{"compound": "C11H15NO5", "space_group": "P-1, #2", "method": "r²SCAN+rVV10", "avg. Bader charge (C) [e]": 0.58, "avg. Bader charge (H) [e]": 0.06, "avg. Bader charge (O) [e]": -1.19, "avg. Bader charge (N) [e]": -1.29}
{"compound": "FeCo2GaN", "space_group": "P4/mmm, #123", "method": "r²SCAN", "avg. Bader charge (Fe) [e]": 0.60, "avg. Bader charge (Co) [e]": 0.29, "avg. Bader charge (Ga) [e]": 0.19, "avg. Bader charge (N) [e]": -1.37}
{"compound": "Sc3AlO", "space_group": "Cmmm, #65", "method": "r²SCAN", "avg. Bader charge (Sc) [e]": 1.22, "avg. Bader charge (Al) [e]": -2.06, "avg. Bader charge (O) [e]": -1.59}
{"compound": "WNi2Rh", "space_group": "Pnma, #62", "method": "r²SCAN", "avg. Bader charge (W) [e]": 0.97, "avg. Bader charge (Ni) [e]": -0.19, "avg. Bader charge (Rh) [e]": -0.59}
{"compound": "SnCl4·5H2O", "space_group": "C2/c, #15", "method": "r²SCAN+rVV10", "avg. Bader charge (Sn) [e]": 2.32, "avg. Bader charge (O) [e]": -1.26, "avg. Bader charge (H) [e]": 0.64, "avg. Bader charge (Cl) [e]": -0.62}
{"compound": "YMnFeP2", "space_group": "I-4m2, #119", "method": "r²SCAN", "avg. Bader charge (Y) [e]": 1.70, "avg. Bader charge (Mn) [e]": 0.52, "avg. Bader charge (Fe) [e]": 0.22, "avg. Bader charge (P) [e]": -1.22}
{"compound": "FeCo2", "space_group": "I4/mmm, #139", "method": "r²SCAN", "avg. Bader charge (Fe) [e]": 0.26, "avg. Bader charge (Co) [e]": -0.13}
{"compound": "NaTl2BiF6", "space_group": "P21/c, #14", "method": "r²SCAN", "avg. Bader charge (Na) [e]": 0.91, "avg. Bader charge (Tl) [e]": 0.87, "avg. Bader charge (Bi) [e]": 2.20, "avg. Bader charge (F) [e]": -0.81}
{"compound": "Ag2Cr3NbS8", "space_group": "P2221", "method": "r²SCAN", "avg. Bader charge (Ag) [e]": 0.49, "avg. Bader charge (Cr) [e]": 1.41, "avg. Bader charge (Nb) [e]": 2.09, "avg. Bader charge (S) [e]": -0.91}
{"compound": "Hf12ZrN7", "space_group": "R-3, #148", "method": "r²SCAN", "avg. Bader charge (Hf) [e]": 1.02, "avg. Bader charge (Zr) [e]": 1.94, "avg. Bader charge (N) [e]": -2.02}
{"compound": "Sr3Mn2NbO9", "space_group": "P-3m1, #164", "method": "r²SCAN+U", "avg. Bader charge (Sr) [e]": 1.63, "avg. Bader charge (Mn) [e]": 1.94, "avg. Bader charge (Nb) [e]": 2.82, "avg. Bader charge (O) [e]": -1.29}
{"compound": "CaIrZnGa", "space_group": "C2/m, #12", "method": "r²SCAN", "avg. Bader charge (Ca) [e]": 1.39, "avg. Bader charge (Ir) [e]": -1.43, "avg. Bader charge (Zn) [e]": -0.01, "avg. Bader charge (Ga) [e]": 0.05}
{"compound": "TaWSi", "space_group": "Pnma, #62", "method": "r²SCAN", "avg. Bader charge (Ta) [e]": 1.04, "avg. Bader charge (W) [e]": -0.09, "avg. Bader charge (Si) [e]": -0.95}
{"compound": "Zr3MnRh2", "space_group": "P4/mmm, #123", "method": "r²SCAN", "avg. Bader charge (Zr) [e]": 1.35, "avg. Bader charge (Mn) [e]": -0.84, "avg. Bader charge (Rh) [e]": -1.61}
{"compound": "La12RhIr6", "space_group": "R-3", "method": "r²SCAN", "avg. Bader charge (La) [e]": 1.23, "avg. Bader charge (Rh) [e]": -1.82, "avg. Bader charge (Ir) [e]": -2.16}
{"compound": "C6H8Cl4N4Pd", "space_group": "P21/c, #14", "method": "r²SCAN+rVV10", "avg. Bader charge (Pd) [e]": 0.68, "avg. Bader charge (C) [e]": 0.34, "avg. Bader charge (N) [e]": -0.84, "avg. Bader charge (H) [e]": 0.36, "avg. Bader charge (Cl) [e]": -0.57}
{"compound": "HfNi15Al4", "space_group": "P4/mmm, #123", "method": "r²SCAN", "avg. Bader charge (Hf) [e]": 1.58, "avg. Bader charge (Ni) [e]": -0.64, "avg. Bader charge (Al) [e]": 2.02}
{"compound": "Mg3RuO6", "space_group": "R-3, #148", "method": "r²SCAN", "avg. Bader charge (Mg) [e]": 1.76, "avg. Bader charge (Ru) [e]": 2.29, "avg. Bader charge (O) [e]": -1.26}
{"compound": "ordered TlSe0.5S0.5", "space_group": "Fmmm, #69", "method": "r²SCAN+rVV10", "avg. Bader charge (Tl) [e]": 0.71, "avg. Bader charge (Se) [e]": -0.65, "avg. Bader charge (S) [e]": -0.78}
{"compound": "InCrVCl6", "space_group": "P312", "method": "r²SCAN+U+rVV10", "avg. Bader charge (In) [e]": 0.87, "avg. Bader charge (Cr) [e]": 1.64, "avg. Bader charge (V) [e]": 1.47, "avg. Bader charge (Cl) [e]": -0.66}
{"compound": "Ca3Fe2W2O12", "space_group": "R3m, #160", "method": "r²SCAN+U", "avg. Bader charge (Ca) [e]": 1.65, "avg. Bader charge (Fe) [e]": 1.99, "avg. Bader charge (W) [e]": 3.22, "avg. Bader charge (O) [e]": -1.28}
{"compound": "La2CuGa7", "space_group": "P4mm", "method": "r²SCAN", "avg. Bader charge (La) [e]": 1.47, "avg. Bader charge (Cu) [e]": -0.54, "avg. Bader charge (Ga) [e]": -0.34}
{"compound": "Mg4In3Sn2", "space_group": "P-1, #2", "method": "r²SCAN", "avg. Bader charge (Mg) [e]": 1.43, "avg. Bader charge (In) [e]": -0.89, "avg. Bader charge (Sn) [e]": -1.52}
{"compound": "NiGeTe4", "space_group": "P2/m, #10", "method": "r²SCAN+rVV10", "avg. Bader charge (Ni) [e]": 0.13, "avg. Bader charge (Ge) [e]": 0.40, "avg. Bader charge (Te) [e]": -0.13}
{"compound": "C28H10F10", "space_group": "P-1, #2", "method": "r²SCAN+rVV10", "avg. Bader charge (C) [e]": 0.22, "avg. Bader charge (H) [e]": 0.07, "avg. Bader charge (F) [e]": -0.67}
{"compound": "AgSn2TeSe2", "space_group": "Cmc21", "method": "r²SCAN+rVV10", "avg. Bader charge (Ag) [e]": 0.24, "avg. Bader charge (Sn) [e]": 0.87, "avg. Bader charge (Te) [e]": -0.48, "avg. Bader charge (Se) [e]": -0.75}
{"compound": "TiCr3Ga2C2", "space_group": "P3m1", "method": "r²SCAN", "avg. Bader charge (Ti) [e]": 1.47, "avg. Bader charge (Cr) [e]": 1.04, "avg. Bader charge (Ga) [e]": -0.60, "avg. Bader charge (C) [e]": -1.70}
{"compound": "ZrMnAs", "space_group": "Pnma, #62", "method": "r²SCAN", "avg. Bader charge (Zr) [e]": 1.38, "avg. Bader charge (Mn) [e]": 0.24, "avg. Bader charge (As) [e]": -1.62}
{"compound": "LaCu4P3", "space_group": "P4/nmm, #129", "method": "r²SCAN", "avg. Bader charge (La) [e]": 1.55, "avg. Bader charge (Cu) [e]": 0.23, "avg. Bader charge (P) [e]": -0.83}
{"compound": "ZrTiCSe", "space_group": "P-6m2, #187", "method": "r²SCAN", "avg. Bader charge (Zr) [e]": 1.75, "avg. Bader charge (Ti) [e]": 1.62, "avg. Bader charge (C) [e]": -2.13, "avg. Bader charge (Se) [e]": -1.24}
{"compound": "SrLa5Au6", "space_group": "Cmmm, #65", "method": "r²SCAN", "avg. Bader charge (Sr) [e]": 1.34, "avg. Bader charge (La) [e]": 1.50, "avg. Bader charge (Au) [e]": -1.48}
{"compound": "C3H4N4", "space_group": "P21/c, #14", "method": "r²SCAN+rVV10", "avg. Bader charge (C) [e]": 0.91, "avg. Bader charge (H) [e]": 0.30, "avg. Bader charge (N) [e]": -0.99}